rev-vdW-DF2 gives splitting of chemisorbed Co(CH₂CHCH) into a cobalt adatom and adsorbed CH₂CHCH on CoSi(100) with a mixed cobalt/silicon termination (remark: this method puts whole depositions too far uphill) a reaction energy (each species adsorbed separately) of 0.58 eV.
r2SCAN+rVV10 predicts that the reaction Mo(MeCp)(CO)2(NO) → O* + C8H7MoNO2* (Mo(MeCp)(CO)2(NO) = dicarbonyl(methylcyclopentadienyl)(nitrosyl)molybdenum) on bare (111) face of copper (cell footprint 0.88 nm²) (remark: not checked against measurements) has a reaction energy (from the separated reactants to the adsorbed products, with the surface annealed) of -2.48 eV.
r2SCAN+rVV10//rev-vdW-DF2 gives the reaction MoF6* → MoF5* + F* on Si-terminated tetragonal MoSi2(112) precovered with 9.7 F per nm² (1.24 nm² cell) (remark: this method puts whole depositions too far uphill; the surface itself rearranges; the layer rearranges into a higher form than its reference, and a lower one may exist; an adsorbed state may be short-lived; it may split as it lands; may include a further rebuilding of the surface) a reaction energy (each species adsorbed separately) of -0.18 eV.
optB88-vdW//rev-vdW-DF2 gives the surface reaction SiH₄_ads → SiH₃_ads + H_ads on Ru(0001) with 11.8 × 10¹⁴ cm⁻² of preadsorbed Si (1.02 nm² of surface per periodic cell) (remark: not checked against measurements; an adsorbed state may be short-lived; the surface itself rearranges; the layer rearranges into a lower form than its reference; the layer has a lower arrangement that the search missed) a reaction energy (each species adsorbed separately) of -1.39 eV.
r2SCAN+rVV10//rev-vdW-DF2 gives the step in which adsorbed CHC(CF₃)O and adsorbed O react to give adsorbed CC(CF₃)O and adsorbed OH on Ir(111) (remark: not checked against measurements) a reaction energy (each species adsorbed separately) of 0.28 eV.
RPBE//rev-vdW-DF2 predicts that the reaction W(CH₃)₂* + H* → W(CH₃)* + CH₄* on Si-terminated tetragonal WSi₂(112) (remark: this method puts whole depositions too far uphill) has a reaction energy (each species adsorbed separately) of -0.08 eV.
optB88-vdW//rev-vdW-DF2 predicts that AlI₃(ads) → AlI₂(ads) + I(ads) on RhAl(110) with mixed Al/Rh termination (remark: this method puts whole depositions too far uphill; a pose with a barely broken bond is lower) has a reaction energy (each species adsorbed separately) of -0.25 eV.
RPBE//r2SCAN+rVV10 gives the reaction CH3* + H* → CH4(g) (recombinative desorption) at two neighbouring top atoms (Ga-CH3 and Ga-H) on Si-substituted GaN(0001) (one Si at the closest equivalent top-layer position with no bond to the reaction site, surface otherwise H-covered) (H on 3 of every 4 surface atoms, 1.05 nm² slab cell) (remark: not checked against measurements) a reaction energy (to the adsorbed products, before desorption) of 1.83 eV.
RPBE//r2SCAN+rVV10 gives the etch step PF3(g) → F (on 1 Zr) + PF2 (on 1 O and 2 Zr) (PF3 breaking its P-F bond) on clean monoclinic ZrO₂(1̄11) surface (computational cell spanning 1.33 nm² in the surface plane) (remark: not checked against measurements) a reaction energy (from the separated reactants to the product) of -0.32 eV.
optB88-vdW//rev-vdW-DF2 predicts that Al(C₂H₅)₂F* → Al(C₂H₅)F* + C₂H₅* on Al-terminated γ-TiAl(110) (remark: this method puts whole depositions too far uphill) has a reaction energy (each species adsorbed separately) of -0.01 eV.
RPBE//rev-vdW-DF2 gives the H-transfer step from adsorbed AlHCl₂ to the Ni(111) surface, AlHCl₂* → AlCl₂* + H* (remark: this method puts whole depositions too far uphill) a reaction energy (each species adsorbed separately) of -0.99 eV.
HSE06-D3(BJ)//r2SCAN+rVV10 predicts that the reaction O-H* + MoO2Cl2 → O-MoO2Cl* + HCl at a full inhibitor layer of acetic acid (bound by AcOH + OH* → C2H3O2* + H2O; 3.4 per nm²) on amorphous WO3 with 4.1 OH per nm² (a model of tungsten's native oxide) (1.46 nm² cell) (remark: not checked against measurements; one patch of a glass that a learned potential made) has a reaction energy (from the separated reactants to the adsorbed products) of 0.06 eV and a reaction energy (from the separated reactants to the separated products) of 0.50 eV.
rev-vdW-DF2//r2SCAN+rVV10 gives the reaction Cl* + H* → HCl(g) (recombinative desorption) at the two atoms of one dimer (Si-Cl and Si-H) on otherwise clean Si(001)-2×1, calculated in a cell of four dimers (1.18 nm² cell) (remark: not checked against measurements) a reaction energy (to the separated products) of 2.66 eV.
r2SCAN+rVV10 gives the reaction MoOF4 → MoOF3* + F* on bare C54-TiSi₂(001) slab (cell footprint 1.57 nm²) (remark: not checked against measurements; other bonds change too; the slab has a lower form) a reaction energy (from the separated reactants to the adsorbed products) of -5.68 eV.
rev-vdW-DF2 predicts that the elementary step Ir(PF₃)₄* → Ir(PF₃)₃* + PF₃* on Si-terminated IrSi(011) (b < a < c setting) (remark: this method puts whole depositions too far uphill) has a reaction energy (each species adsorbed separately) of -1.78 eV.
RPBE//rev-vdW-DF2 predicts that the reaction HCHO* → CH2* + O* on Rh(211) (remark: not checked against measurements) has a reaction energy (each species adsorbed separately) of -0.28 eV.
RPBE//r2SCAN+rVV10 gives the reaction HfI4 → HfI3* + I* on bare (110) face of molybdenum (cell footprint 1.12 nm²) (remark: not checked against measurements; the path is probably at a poor site) a reaction energy (from the separated reactants to the adsorbed products, with the surface annealed) of -2.81 eV.
RPBE//rev-vdW-DF2 predicts that OH* + * → H* + O* on W(110), with * a surface site (remark: not checked against measurements) has a reaction energy (each species adsorbed separately) of -1.29 eV.
r2SCAN+rVV10//rev-vdW-DF2 gives detachment of the C(CHCH₃)CHCHCHCH ring from Co(cyclo[C(CHCH₃)CHCHCHCH])* on Co(0001), with both the ring and Co remaining adsorbed (remark: this method puts whole depositions too far uphill) a reaction energy (each species adsorbed separately) of 0.02 eV.
optB88-vdW//r2SCAN+rVV10 predicts that the reaction O-H* + Hf(MeCp)2Me(OMe) → O-Hf(MeCp)2(OMe)* + CH4 (Hf(MeCp)2Me(OMe) = methoxo(methyl)bis(methylcyclopentadienyl)hafnium) at a full inhibitor layer of (dimethylamino)trimethylsilane (bound by SiMe3(NMe2) + H* → SiC3H9* + C2H7N; 2.5 per nm²), less one molecule per cell, on amorphous HfO2 with 6.7 OH per nm² (1.19 nm² cell) (remark: not checked against measurements; a spectator ligand has slipped on or left its metal; one patch of a glass that a learned potential made) has a reaction energy (from the separated reactants to the adsorbed products) of -1.74 eV.
HSE06-D3(BJ)//r2SCAN+rVV10 predicts that the reaction O-SiMe2(NMe2)* + OH → O-SiMe(NMe2)(CH2)* + H2O (hydrogen abstraction by a radical; following O-H* + SiMe2(NMe2)2 → O-SiMe2(NMe2)* + HNMe2; the grafted Si is bonded to one O of the surface) on α-cristobalite SiO2(101) with 4.9 single silanols per nm² (1.63 nm² cell) (remark: not checked against measurements) has a reaction energy (from the separated reactants to the separated products) of -0.70 eV, a reaction energy (from the separated reactants to the adsorbed products, before desorption) of -0.84 eV and a desorption energy of the gaseous product of 0.14 eV.
r2SCAN+rVV10//rev-vdW-DF2 gives *Al(CH₃)₃ + *TiI₄ → *Al(CH₃)₃I + *TiI₃ on Al-terminated Al₃Ti(110) (remark: this method puts whole depositions too far uphill; may include the slab's own magnetism) a reaction energy (each species adsorbed separately) of 0.47 eV.
r2SCAN+rVV10 predicts that the etch step *NbF + *F → NbF2(g) (the Nb is an adatom, and takes F from the terrace) on (110) surface of niobium carrying 0.8 F per nm² on the terrace (simulation cell with a 1.23 nm² cross-section parallel to the surface) (remark: not checked against measurements) has a reaction energy (to the adsorbed products, before desorption) of -0.33 eV.
r2SCAN+rVV10//rev-vdW-DF2 gives AlH₂Br_ads → AlHBr_ads + H_ads on aluminum-terminated Al₃Ta(110) (remark: this method puts whole depositions too far uphill) a reaction energy (each species adsorbed separately) of 0.77 eV.